First-principles data

compound & case & method & remark & result \\
\hline
bare Al(111) & ordered monolayer of the phosphonic acid C11H26NO3P (R-PO(OH)2 → RPO3H* + ½ H2, R = 11-aminoundecyl) & optB88-vdW on rev-vdW-DF2 geometries & not checked against measurements; a thicker slab binds a little more weakly; a small difference, which magnifies errors & reaction energy per added molecule (on going from 3.63 to 4.15 per nm², negative if favourable) -4.0 eV; reaction energy per added molecule (on going from 4.15 to 4.84 per nm², negative if favourable) -3.6 eV \\
clean h-La2O3(0001) surface & ordered monolayer of the carboxylic acid C9H18O2 (R-COOH → RCOO* + H*, R = octyl, H* on a surface anion) & BEEF-vdW on rev-vdW-DF2 geometries & not checked against measurements; a small difference, which magnifies errors; at one density or more, includes a rearrangement of the surface & reaction energy per added molecule (on going from 2.99 to 3.74 per nm², negative if favourable) -1.7 eV; reaction energy per added molecule (on going from 3.74 to 4.99 per nm², negative if favourable) -0.4 eV \\
uncoated rutile-phase TiO2(110) & ordered monolayer of the amine C4H11N (R-NH2 → RNH2*, R = butyl) & BEEF-vdW on rev-vdW-DF2 geometries & not checked against measurements; sensitive to the slab's thickness; a small difference, which magnifies errors; at one density or more, not every molecule is bonded to the surface & reaction energy per added molecule (on going from 3.49 to 5.23 per nm², negative if favourable) -0.9 eV \\
clean TiN(100) surface & ordered monolayer of the thiol C6H5F9S (R-SH → RS* + ½ H2, R = 1H,1H,2H,2H-perfluorohexyl) & BEEF-vdW on rev-vdW-DF2 geometries & not checked against measurements; a small difference, which magnifies errors & reaction energy per added molecule (on going from 2.80 to 3.20 per nm², negative if favourable) -1.1 eV; reaction energy per added molecule (on going from 3.20 to 3.74 per nm², negative if favourable) -1.5 eV \\